Formula & System & Theory & Remark & ⁶⁷Zn NQCC (C_Q) [MHz] & Asymmetry η$_Q$ of the quadrupole coupling tensor \\
\hline
amorphous In-Ga-Zn oxide (In:Ga:Zn = 1:1:4) & Zn atom (neighbours O at 1.96, 1.98, 1.99 and 2.01 Å; nearest metal Zn at 2.89 Å; 2.5 Å from the defect) at interstitial H (charge +1; as a hydroxyl; nearest metals Zn at 2.3 Å, Zn at 2.5 Å, Zn at 2.5 Å, In at 2.6 Å and Ga at 2.7 Å) & HSE06 on r2SCAN geometries & such values missed their lab check; a learned potential made the glass & 7.3 & 0.80 \\